Computed values

r2SCAN+SOC predicts that a neutral Au-on-Ca antisite in Ca2AuCuP2 in P-6m2 (24-atom cell) (remark: doubtful: the average over energy may be far from the value at the Fermi level itself, and can even change the other way) has an average DOS within approximately ±0.4 eV of the Fermi level of 0.114 states/eV per atom.
HSE06 gives RuTa4 in C2/m an average DOS within approximately ±0.4 eV of the Fermi level of 0.531 states/eV per atom.
WC gives nickel disilicide in Fm-3m an average DOS within approximately ±0.4 eV of the Fermi level of 0.289 states/eV per atom.
HSE06 predicts that titanium substituting for scandium (Ti_Sc) (site 2 of 3) in C2HfSb2Sc3 in P3m1 (1/12 substitution) has an average DOS within approximately ±0.4 eV of the Fermi level of 0.389 states/eV per atom.
PBEsol predicts that a neutral platinum vacancy (V_Pt) (site 3 of 3) in Ga3La2Pt4Y in C222 (30-atom host supercell) has an average DOS within approximately ±0.4 eV of the Fermi level of 0.710 states/eV per atom.
HISS gives a neutral carbon vacancy (V_C) in CPtSc3 in Imma (30-atom host supercell) an average DOS within approximately ±0.4 eV of the Fermi level of 0.546 states/eV per atom.
HSE06 predicts that a neutral iridium-on-nickel antisite defect (Ir_Ni) in a sheet of IrNi3Se8 (36-atom host supercell) has an average DOS within approximately ±0.4 eV of the Fermi level of 0.336 states/eV per atom.
SOGGA predicts that MoNb2W5 in Cmcm has an average DOS within approximately ±0.4 eV of the Fermi level of 0.442 states/eV per atom.
PBEsol gives Ge4PdRh3Sr2 in P-4m2 an average DOS within approximately ±0.4 eV of the Fermi level of 0.618 states/eV per atom.
PBEsol predicts that Co6GeMn4Si in Amm2 has an average DOS within approximately ±0.4 eV of the Fermi level of 0.584 states/eV per atom, a spin polarization P close to the Fermi level of 71.16 %, a highest spin moment of any atom of 3.001 μB and an alloy formation enthalpy from the Cmmm parent compounds Mn2Co3Si and Mn2Co3Ge of 2.906 meV atom⁻¹.
PBEsol gives antimony substituting for tellurium (Sb_Te) in platinum ditelluride in P-3m1 (1/18 substitution) an average DOS within approximately ±0.4 eV of the Fermi level of 0.376 states/eV per atom.
AM05 predicts that a neutral nickel vacancy (V_Ni) in Ge2HfNi2 in I4/mmm (25-atom host supercell) has an average DOS within approximately ±0.4 eV of the Fermi level of 0.572 states/eV per atom.
r2SCAN+D3(BJ)-ATM+SOC predicts that Ag2Au3CaMg in C2 has an average DOS within approximately ±0.4 eV of the Fermi level of 0.314 states/eV per atom and an alloy formation enthalpy from the I-4m2 parent compounds CaMgAg5 and CaMgAu5 of -50.30 meV atom⁻¹.
GAM predicts that a neutral Pd vacancy (next to 10 Co and 2 Pd) in Co5Pd3 in I4/mmm (32-atom cell) has an average DOS within approximately ±0.4 eV of the Fermi level of 1.197 states/eV per atom, a spin polarization P close to the Fermi level of -78.80 %, a total magnetization of the cell of 41.8 μB and a highest spin moment of any atom of 1.995 μB.
OFR2 predicts that a neutral Ta vacancy (next to 4 Ta and 12 V) in Ta3V8Au in P3m1 (36-atom cell) has an average DOS within approximately ±0.4 eV of the Fermi level of 1.147 states/eV per atom.
r²SCAN predicts that Ta substituting for Zr in MgZrAuAg in F-43m (1 in 8) has an average DOS within approximately ±0.4 eV of the Fermi level of 0.427 states/eV per atom.
LDA gives Ga substituting for Fe in Zr3FeN in Cmcm (1 in 6) an average DOS within approximately ±0.4 eV of the Fermi level of 0.774 states/eV per atom.
vdW-DF2 gives germanium an average DOS within approximately ±0.4 eV of the Fermi level of 0.059 states/eV per atom.
LDA predicts that CdS3Sn2 in I4/mmm has an average DOS within approximately ±0.4 eV of the Fermi level of 0.089 states/eV per atom.
r2SCAN+SOC predicts that Bi5Ca2In in I4/mmm has an average DOS within approximately ±0.4 eV of the Fermi level of 0.496 states/eV per atom.
HSE06 predicts that Pd substituting for Cu in Ti3WCu2 in P4/mmm (6.25% Pd) has an average DOS within approximately ±0.4 eV of the Fermi level of 0.822 states/eV per atom.
vdW-DF-cx gives bismuth substituting for tellurium (Bi_Te) in 1T-titanium ditelluride (1/18 substitution) an average DOS within approximately ±0.4 eV of the Fermi level of 0.535 states/eV per atom.
PBEsol predicts that zinc substituting for aluminum (Zn_Al) in Al4CuRu3 in P4/mmm (dopant: Zn, 25%) has an average DOS within approximately ±0.4 eV of the Fermi level of 0.591 states/eV per atom.
r²SCAN predicts that hafnium substituting for calcium (Hf_Ca) (site 2 of 2) in CaPd3Si2 in Imm2 (1/6 substitution) has an average DOS within approximately ±0.4 eV of the Fermi level of 0.391 states/eV per atom.